Simulation summary

| Formula | Space group | Theory | Remark | Lattice thermal conductivity anisotropy κ_max/κ_min at room temperature (r2SCAN+U) | Smallest eigenvalue of the κ_lat tensor (r2SCAN+U, T = 300 K) [W/mK] | Tr(κph)/3 at room temperature from the phonon Boltzmann equation at the r2SCAN+U level [W/mK] |
|---|---|---|---|---|---|---|
| La₂NiO₄ | P4₂/ncm | Boltzmann equation in r2SCAN+U | without scattering by spins | 1 | 2.76 | 2.81 |
| BaV₄O₉ | P2/c | Boltzmann equation in r2SCAN+U | without scattering by spins | 2.4 | 1.86 | 3.58 |
| Zn₂NiSeO₆ | C2/c | Boltzmann equation in r2SCAN+U | without scattering by spins | 1.5 | 8.82 | 11.41 |
| ordered Rb₀.₅Na₀.₅MoO₂ | P2/m | Boltzmann equation in r2SCAN+U | without scattering by spins | 2.3 | 1.71 | 3.12 |